{"compound": "Nb4Pd3Se12", "space_group": "C2/m", "method": "r2SCAN+rVV10", "number of 4d electrons per palladium atom in filled states": 8.9, "normalized first moment of the occupied Pd 4d projected density of states about EF [eV]": -3.97, "number of 4d electrons per niobium atom in filled states": 4.0, "number of 4p electrons per selenium atom in filled states": 4.3, "normalized first moment of the occupied Se 4p projected density of states about EF [eV]": -3.51}
{"compound": "Dy2Ni2In", "space_group": "Cmmm", "method": "r²SCAN", "number of 5p electrons per indium atom in filled states": 2.3, "normalized first moment of the occupied In 5p projected density of states about EF [eV]": -2.09}
{"compound": "Ba6Pb2NF", "space_group": "Fm-3m", "method": "r2SCAN+rVV10", "number of 5p electrons per barium atom in filled states": 6.0, "normalized first moment of the occupied Ba 5p projected density of states about EF [eV]": -14.32, "number of 6s electrons per lead atom in filled states": 1.8, "normalized first moment of the occupied Pb 6s projected density of states about EF [eV]": -7.89, "number of 6p electrons per lead atom in filled states": 4.2, "normalized first moment of the occupied Pb 6p projected density of states about EF [eV]": -1.13}
{"compound": "MgMn4Pd5", "space_group": "Pmmm", "method": "r²SCAN", "number of 3d electrons per manganese atom in filled states": 5.4, "normalized first moment of the occupied Mn 3d projected density of states about EF [eV]": -3.74, "number of 4d electrons per palladium atom in filled states": 9.5, "normalized first moment of the occupied Pd 4d projected density of states about EF [eV]": -3.63}
{"compound": "Sc6RhZn5", "space_group": "Cmmm", "method": "r²SCAN", "number of 3d electrons per scandium atom in filled states": 2.1, "normalized first moment of the occupied Sc 3d projected density of states about EF [eV]": -1.72, "number of 4d electrons per rhodium atom in filled states": 8.4, "normalized first moment of the occupied Rh 4d projected density of states about EF [eV]": -2.76, "number of 3d electrons per zinc atom in filled states": 9.9, "normalized first moment of the occupied Zn 3d projected density of states about EF [eV]": -7.28}
{"compound": "Sc2Rh3Ga2", "space_group": "C2/m", "method": "r²SCAN", "number of 3d electrons per scandium atom in filled states": 1.7, "normalized first moment of the occupied Sc 3d projected density of states about EF [eV]": -2.52, "number of 4d electrons per rhodium atom in filled states": 8.4, "normalized first moment of the occupied Rh 4d projected density of states about EF [eV]": -2.65, "number of 4s electrons per gallium atom in filled states": 1.1, "normalized first moment of the occupied Ga 4s projected density of states about EF [eV]": -7.11}
{"compound": "Nb6RhPt", "space_group": "Pm-3", "method": "r²SCAN", "number of 4d electrons per niobium atom in filled states": 4.2, "normalized first moment of the occupied Nb 4d projected density of states about EF [eV]": -2.34, "number of 4d electrons per rhodium atom in filled states": 8.1, "normalized first moment of the occupied Rh 4d projected density of states about EF [eV]": -3.29, "number of 5d electrons per platinum atom in filled states": 8.7, "normalized first moment of the occupied Pt 5d projected density of states about EF [eV]": -4.48}
{"compound": "ZrTa2Al", "space_group": "P4mm", "method": "r²SCAN", "number of 4d electrons per zirconium atom in filled states": 3.1, "normalized first moment of the occupied Zr 4d projected density of states about EF [eV]": -1.70, "number of 5d electrons per tantalum atom in filled states": 4.0, "normalized first moment of the occupied Ta 5d projected density of states about EF [eV]": -1.76, "number of 3p electrons per aluminum atom in filled states": 2.4, "normalized first moment of the occupied Al 3p projected density of states about EF [eV]": -2.58}
{"compound": "DyCoSi2", "space_group": "Cmcm", "method": "r²SCAN", "number of 5d electrons per dysprosium atom in filled states": 2.3, "normalized first moment of the occupied Dy 5d projected density of states about EF [eV]": -2.94, "number of 3d electrons per cobalt atom in filled states": 8.1, "normalized first moment of the occupied Co 3d projected density of states about EF [eV]": -1.75, "number of 3p electrons per silicon atom in filled states": 2.9, "normalized first moment of the occupied Si 3p projected density of states about EF [eV]": -3.62}
{"compound": "Mo6AlGe", "space_group": "Pm-3", "method": "r²SCAN", "number of 4p electrons per germanium atom in filled states": 2.8, "normalized first moment of the occupied Ge 4p projected density of states about EF [eV]": -4.33}
{"compound": "V2WRu5", "space_group": "Pbam", "method": "r²SCAN", "number of 3d electrons per vanadium atom in filled states": 3.7, "normalized first moment of the occupied V 3d projected density of states about EF [eV]": -2.66, "number of 5d electrons per tungsten atom in filled states": 4.7, "normalized first moment of the occupied W 5d projected density of states about EF [eV]": -4.10, "number of 4d electrons per ruthenium atom in filled states": 7.3, "normalized first moment of the occupied Ru 4d projected density of states about EF [eV]": -3.25}
{"compound": "TlMnInCl4", "space_group": "P21/m", "method": "r2SCAN+U+rVV10", "number of 6s electrons per thallium atom in filled states": 1.9, "Tl 6s-band center vs. VBM (occupied states) [eV]": -3.75, "number of 6p electrons per thallium atom in filled states": 0.8, "number of 3d electrons per manganese atom in filled states": 5.2, "Mn 3d-band center vs. VBM (occupied states) [eV]": -2.99, "number of 5s electrons per indium atom in filled states": 1.9}
{"compound": "NdPd3S4", "space_group": "Pm-3n", "method": "r²SCAN", "number of 5d electrons per neodymium atom in filled states": 1.8, "number of 4d electrons per palladium atom in filled states": 9.0, "normalized first moment of the occupied Pd 4d projected density of states about EF [eV]": -3.20, "number of 3p electrons per sulfur atom in filled states": 4.5, "normalized first moment of the occupied S 3p projected density of states about EF [eV]": -4.29}
{"compound": "Y6Sb2AsTe3", "space_group": "C2/m", "method": "r2SCAN+rVV10", "number of 4d electrons per yttrium atom in filled states": 2.1, "number of 5s electrons per antimony atom in filled states": 1.5, "normalized first moment of the occupied Sb 5s projected density of states about EF [eV]": -9.97, "number of 5p electrons per antimony atom in filled states": 3.9, "normalized first moment of the occupied Sb 5p projected density of states about EF [eV]": -3.03, "number of 4s electrons per arsenic atom in filled states": 1.5}
{"compound": "Y2AuGa7", "space_group": "P4mm", "method": "r²SCAN", "number of 4p electrons per gallium atom in filled states": 2.2, "normalized first moment of the occupied Ga 4p projected density of states about EF [eV]": -4.26}
{"compound": "CrTiTe4", "space_group": "P2/m", "method": "r2SCAN+rVV10", "number of 3d electrons per chromium atom in filled states": 4.9, "normalized first moment of the occupied Cr 3d projected density of states about EF [eV]": -1.88, "number of 3d electrons per titanium atom in filled states": 2.8, "normalized first moment of the occupied Ti 3d projected density of states about EF [eV]": -2.11, "number of 5s electrons per tellurium atom in filled states": 1.8, "normalized first moment of the occupied Te 5s projected density of states about EF [eV]": -10.85}
{"compound": "Y2ZnAs", "space_group": "Amm2", "method": "r²SCAN", "number of 4p electrons per arsenic atom in filled states": 4.0, "normalized first moment of the occupied As 4p projected density of states about EF [eV]": -3.48}
{"compound": "CuFeV2O7", "space_group": "C2", "method": "r2SCAN+U", "number of 3d electrons per copper atom in filled states": 9.6, "Cu 3d-band center vs. VBM (occupied states) [eV]": -0.92, "number of 3d electrons per iron atom in filled states": 5.6, "Fe 3d-band center vs. VBM (occupied states) [eV]": -7.52, "number of 3d electrons per vanadium atom in filled states": 2.9, "V 3d-band center vs. VBM (occupied states) [eV]": -5.37}
{"compound": "Cu4Au5Ga2", "space_group": "C2/m", "method": "r²SCAN", "number of 3d electrons per copper atom in filled states": 9.8, "normalized first moment of the occupied Cu 3d projected density of states about EF [eV]": -2.81, "number of 5d electrons per gold atom in filled states": 9.7, "normalized first moment of the occupied Au 5d projected density of states about EF [eV]": -5.07, "number of 4s electrons per gallium atom in filled states": 1.4, "normalized first moment of the occupied Ga 4s projected density of states about EF [eV]": -6.87}
{"compound": "CaAu4Ga2Al", "space_group": "R-3m", "method": "r²SCAN", "number of 5d electrons per gold atom in filled states": 9.6, "normalized first moment of the occupied Au 5d projected density of states about EF [eV]": -5.25, "number of 4s electrons per gallium atom in filled states": 1.5, "normalized first moment of the occupied Ga 4s projected density of states about EF [eV]": -6.25, "number of 4p electrons per gallium atom in filled states": 2.4, "normalized first moment of the occupied Ga 4p projected density of states about EF [eV]": -3.45}
{"compound": "Pd3Ge", "space_group": "Pnma", "method": "r²SCAN", "number of 4d electrons per palladium atom in filled states": 9.3, "normalized first moment of the occupied Pd 4d projected density of states about EF [eV]": -3.03, "number of 4s electrons per germanium atom in filled states": 1.4, "normalized first moment of the occupied Ge 4s projected density of states about EF [eV]": -9.58, "number of 4p electrons per germanium atom in filled states": 2.6, "normalized first moment of the occupied Ge 4p projected density of states about EF [eV]": -4.57}
{"compound": "NbVIr6", "space_group": "P-6m2", "method": "r²SCAN", "number of 4d electrons per niobium atom in filled states": 4.2, "normalized first moment of the occupied Nb 4d projected density of states about EF [eV]": -3.61, "number of 3d electrons per vanadium atom in filled states": 3.8, "normalized first moment of the occupied V 3d projected density of states about EF [eV]": -2.40, "number of 5d electrons per iridium atom in filled states": 7.8, "normalized first moment of the occupied Ir 5d projected density of states about EF [eV]": -3.74}
{"compound": "C15H14Cl2N2O2", "space_group": "P-1", "method": "r2SCAN+rVV10", "number of 2p electrons per carbon atom in filled states": 2.7, "C 2p-band center vs. VBM (occupied states) [eV]": -5.08, "number of 1s electrons per hydrogen atom in filled states": 0.6, "H 1s-band center vs. VBM (occupied states) [eV]": -5.46, "number of 2p electrons per oxygen atom in filled states": 4.4, "O 2p-band center vs. VBM (occupied states) [eV]": -4.18}
{"compound": "BiCdNpO6", "space_group": "P-31c", "method": "r²SCAN", "number of 6d electrons per neptunium atom in filled states": 1.7, "Np 6d-band center vs. VBM (occupied states) [eV]": -4.06, "number of 5f electrons per neptunium atom in filled states": 3.5, "Np 5f-band center vs. VBM (occupied states) [eV]": -2.59, "number of 2p electrons per oxygen atom in filled states": 4.7, "O 2p-band center vs. VBM (occupied states) [eV]": -2.73}
{"compound": "Ba2MnMoO6", "space_group": "R-3m", "method": "r2SCAN+U", "number of 2p electrons per oxygen atom in filled states": 5.0, "O 2p-band center vs. VBM (occupied states) [eV]": -3.49}
{"compound": "La3ZnGa3", "space_group": "C2/m", "method": "r²SCAN", "number of 5d electrons per lanthanum atom in filled states": 2.1, "normalized first moment of the occupied La 5d projected density of states about EF [eV]": -1.66, "number of 4f electrons per lanthanum atom in filled states": 0.1, "normalized first moment of the occupied La 4f projected density of states about EF [eV]": -1.04, "number of 3d electrons per zinc atom in filled states": 9.9, "normalized first moment of the occupied Zn 3d projected density of states about EF [eV]": -7.25}
{"compound": "CePrH2Cl4", "space_group": "P-6m2", "method": "r2SCAN+rVV10", "number of 5d electrons per cerium atom in filled states": 1.7, "number of 4f electrons per cerium atom in filled states": 1.2, "Ce 4f-band center vs. VBM (occupied states) [eV]": -0.32, "number of 5d electrons per praseodymium atom in filled states": 1.7, "number of 1s electrons per hydrogen atom in filled states": 1.1, "H 1s-band center vs. VBM (occupied states) [eV]": -3.48}
{"compound": "MgMoRh6", "space_group": "P4/mmm", "method": "r²SCAN", "number of 4d electrons per molybdenum atom in filled states": 5.0, "normalized first moment of the occupied Mo 4d projected density of states about EF [eV]": -3.32, "number of 4d electrons per rhodium atom in filled states": 8.3, "normalized first moment of the occupied Rh 4d projected density of states about EF [eV]": -2.79}
{"compound": "Sr2PuVO6", "space_group": "P21/c", "method": "r2SCAN+U", "number of 2p electrons per oxygen atom in filled states": 5.0, "O 2p-band center vs. VBM (occupied states) [eV]": -3.31}
{"compound": "CuNi2Te3", "space_group": "P21/m", "method": "r2SCAN+rVV10", "number of 3d electrons per copper atom in filled states": 9.7, "normalized first moment of the occupied Cu 3d projected density of states about EF [eV]": -3.14, "number of 3d electrons per nickel atom in filled states": 8.9, "normalized first moment of the occupied Ni 3d projected density of states about EF [eV]": -2.10, "number of 5s electrons per tellurium atom in filled states": 1.9, "normalized first moment of the occupied Te 5s projected density of states about EF [eV]": -11.75}
{"compound": "Mg16WAl12", "space_group": "R3m", "method": "r²SCAN", "number of 5d electrons per tungsten atom in filled states": 5.6, "normalized first moment of the occupied W 5d projected density of states about EF [eV]": -1.62, "number of 3p electrons per aluminum atom in filled states": 3.0, "normalized first moment of the occupied Al 3p projected density of states about EF [eV]": -3.25}
{"compound": "SrYPd2Ga2", "space_group": "P-3m1", "method": "r²SCAN", "number of 4d electrons per yttrium atom in filled states": 2.0, "normalized first moment of the occupied Y 4d projected density of states about EF [eV]": -2.63, "number of 4d electrons per palladium atom in filled states": 9.3, "normalized first moment of the occupied Pd 4d projected density of states about EF [eV]": -3.25, "number of 4s electrons per gallium atom in filled states": 1.3, "normalized first moment of the occupied Ga 4s projected density of states about EF [eV]": -6.33}